Simulation summary

According to GGA-PBEsol, tetragonal ordered SrZr0.5Hf0.5O3 (I4/m) has a volume of 13.6 Å^3/atom.

According to LAK, rhombohedral PbSi4C3Ge2 (R3m) (at 8 GPa) has a calculated band gap of 0.00 eV.